Calculated properties

| formula | system | method | remark | result |
|---|---|---|---|---|
| amorphous InGaZnO4 with 6.9 OH per nm² | band of the antisymmetric C-H stretch of CH3 bonded to C (mixed with the antisymmetric C-H stretch of CH2 bonded to C and Zn; 3 modes per cell) at the reacting site after the step O-H* + ZnEt2 → O-ZnEt* + C2H6, 1.2 nm² cell | rev-vdW-DF2 | not checked against measurements; one small patch, and a learned potential made the glass; the product may have lower forms | out-of-plane IR intensity per cell 27 km/mol |
| aminated monoclinic HfO2(001) covered with bridging NH2 (3.8 per nm²) and bridging OH (3.8 per nm²) | band of the antisymmetric N-H stretch of NH2 bonded to two Hf (2 modes per cell) at the reacting site before the step N-H* + MoO2Cl2 → N-MoO2Cl* + HCl, 1.1 nm² cell | GGA-PBEsol | not checked against measurements; rough, from few k-points | IIR per cell (in-plane, x + y) 8.2 km/mol |
| NH2/H-terminated GaN(10-10) (one NH2 on each surface Ga, one H on each surface N) | band of the antisymmetric N-H stretch of weakly hydrogen-bonded NH2 bonded to Ga (2 modes per cell) at the reacting site before the step N-H* + SiMe3(NMe2) → N-SiMe3* + HNMe2, 1.0 nm² cell | r2SCAN+rVV10 | not checked against measurements | out-of-plane IR intensity per cell 0.1 km/mol |
| (101) surface of α-cristobalite SiO2 with 4.9 Q³ silanols/nm² | band of the Si-O stretch of OH bonded to Si (mixed with the bend of OH bonded to Si; motion of the slab's own bonds; 6 modes per cell) at the reacting site before the step O-H* + SiMe3(OEt) → O-SiMe2(OEt)* + CH4, 1.6 nm² cell | GGA-PBEsol | not checked against measurements; rough, from few k-points | IIR per cell (in-plane, x + y) 790 km/mol |
| β-Si3N4(0001) surface terminated with 6.0 OH and 6.0 NH per nm² | band of the O-H stretch of hydrogen-bonded OH bonded to Si (one mode per cell) at the reacting site after the step O-H* + SiMe3(NMe2) → O-SiMe3* + HNMe2, 1.5 nm² cell | GGA-PBEsol | not checked against measurements; the product may have lower forms | out-of-plane IR intensity per cell 7.7 km/mol |
| Si(100)-(2×1), with one H on each dimer atom | band of the antisymmetric C-H stretch of CH3 bonded to O (the lower in wavenumber of 2 such; 2 modes per cell) at the reacting site after the step Si-H* + Si(nPr)(OMe)3 → Si-Si(nPr)(OMe)2* + MeOH, 1.2 nm² cell | GGA-PBEsol | not checked against measurements; the product may have lower forms | out-of-plane IR intensity per cell 3.2 km/mol |
| clean Ir(111) | band of the rock of CH3 bonded to Ir (2 modes per cell) at the reacting site after the step SiMe3* → SiMe2* + Me* (earlier: SiMe3(NMe2) dissociates at its bond to NMe2), 1.0 nm² cell | r2SCAN+rVV10 | not checked against measurements; the product may have lower forms | out-of-plane IR intensity per cell 0.2 km/mol |
| clean Cu(111) | band of the symmetric Cu-O stretch of O bonded to three Cu (one mode per cell) at the reacting site after the step MoO2Cl2 → MoOCl2* + O*, 0.9 nm² cell | rev-vdW-DF2 | not checked against measurements; the product may have lower forms | out-of-plane IR intensity per cell 2.1 km/mol |
| Ge(100)-(2×1), with one OH and one H on each dimer, and every OH on the same side of the row | band of the Ge-O stretch of OH bonded to Ge (2 modes per cell) at the reacting site after the step O-H* + HfCl4 → O-HfCl3* + HCl, 1.3 nm² cell | r2SCAN+rVV10 | not checked against measurements; the product may have lower forms | out-of-plane IR intensity per cell 28 km/mol |
| H-terminated Si0.5Ge0.5(100)-(2×1) (one H per dimer atom) | band of the Ge-H stretch of GeH bonded to three Si (one mode per cell) at the reacting site after the step Si-H* + MoO2Cl2 → Si-MoO2Cl* + HCl, 1.2 nm² cell | r2SCAN+rVV10 | not checked against measurements; one random arrangement of the alloy; the product may have lower forms | out-of-plane IR intensity per cell 9.3 km/mol |
| NH2/H-terminated AlN(10-10) (one NH2 on each surface Al, one H on each surface N) | band of the bend of NH bonded to Al and Hf (mixed with the Al-N stretch of NH2 bonded to Al; the lower in wavenumber of 2 such; one mode per cell) at the reacting site after the step N-H* + HfCl4 → N-HfCl3* + HCl, 0.9 nm² cell | GGA-PBEsol | not checked against measurements; the product may have lower forms | out-of-plane IR intensity per cell 0.0 km/mol |
| hydroxylated α-Al2O3(0001) (15.3 bridging OH/nm²) | band of the Si-O stretch of O bonded to two Al and Si (mixed with the bend of OH bonded to two Al; skeletal bend at Si bonded to three C and O; one mode per cell) at the reacting site before the step O-SiMe3* + TiCl4 → O-TiCl3* + SiMe3Cl (earlier: SiMe3(NMe2) binds at O-H and loses NMe2 as HNMe2), 1.4 nm² cell | r2SCAN+rVV10 | not checked against measurements | out-of-plane IR intensity per cell 98 km/mol |
| clean Ru(0001) | band of the symmetric Ru-N stretch of N bonded to two C and two Ru (mixed with the motion of the slab's own bonds; one mode per cell) at the reacting site after the step SiMe3* → SiMe2* + Me* (earlier: SiMe3(NMe2) dissociates at its bond to NMe2), 1.0 nm² cell | rev-vdW-DF2 | not checked against measurements; the product may have lower forms | out-of-plane IR intensity per cell 0.8 km/mol |
| clean Rh(111) | band of the up-and-down vibration of H bonded to three Rh (one mode per cell) at the reacting site after the step N2H4 → NHNH2* + H* (N2H4 dissociates at a bond to H), 1.0 nm² cell | GGA-PBEsol | not checked against measurements; the product may have lower forms | out-of-plane IR intensity per cell 0.1 km/mol |
| clean W(110) | band of the W-O stretch of O bonded to C and W (mixed with the symmetric W-C stretch of C bonded to Mo, O and three W; 2 modes per cell) at the reacting site after the step Mo(CO)6 → Mo(CO)5* + CO*, 1.1 nm² cell | r2SCAN+rVV10 | not checked against measurements; the product may have lower forms | out-of-plane IR intensity per cell 0.4 km/mol |
| hydroxylated (-111) face of monoclinic-phase ZrO2 with bridge-bonded OH at an areal density of 4.5 nm⁻² | band of the bend of OH bonded to two Zr (the higher in wavenumber of 2 such; one mode per cell) at the reacting site before the step O-HfCl3* + H2O → O-HfCl2(OH)* + HCl (earlier: HfCl4 binds at O-H and loses Cl as HCl), 1.3 nm² cell | GGA-PBEsol | not checked against measurements; rough, from few k-points | IIR per cell (in-plane, x + y) 85 km/mol |
| clean Al(111) | band of the symmetric C-H stretch of CH3 bonded to Al (one mode per cell) at the reacting site after the step SiMe3* → SiMe2* + Me* (earlier: SiMe3(NMe2) dissociates at its bond to NMe2), 1.1 nm² cell | r2SCAN+rVV10 | not checked against measurements; the product may have lower forms | out-of-plane IR intensity per cell 4.4 km/mol |
| clean Co(0001) | band of the antisymmetric Co-O stretch of O bonded to three Co and Mo (one mode per cell) at the reacting site after the step MoOCl4 → MoOCl3* + Cl*, 0.8 nm² cell | r2SCAN+rVV10 | not checked against measurements; the product may have lower forms | out-of-plane IR intensity per cell 0.0 km/mol |
| bare Mo(110) | band of the up-and-down vibration of H bonded to three Mo (mixed with the in-plane vibration of H bonded to three Mo; the lower in wavenumber of 2 such; one mode per cell) at the reacting site after the step SiH3* → SiH2* + H* (earlier: SiH4 dissociates at its bond to H), 1.1 nm² cell | r2SCAN+rVV10 | not checked against measurements; the product may have lower forms | out-of-plane IR intensity per cell 0.0 km/mol |